Simulation summary

fluorinated monoclinic HfO₂(001) surface with 7.6 bridging F atoms per nm², surface Hf atom (bonded to 4 O and 2 F, and to O of the adsorbate; 1.1 Å below the adsorbate-free surface's top heavy atom; one of 2 alike) beside intact adsorbed Mo(CO)6, coverage 0.95 per nm² by r2SCAN ΔSCF on r2SCAN+rVV10 geometries (remark: its lab check passed, but had no case like this; one of several forms of this termination; the surface is metastable, as it has a lower form; less sure for a transition metal in a compound) -> binding energy offset of the hafnium 4f7/2 photoemission peak from the substrate's own peak 0.14 eV, initial-state Hf 4f7/2 chemical shift referenced to the substrate signal -0.09 eV, final-state component of the Hf 4f7/2 CLS (referenced to the substrate line) 0.23 eV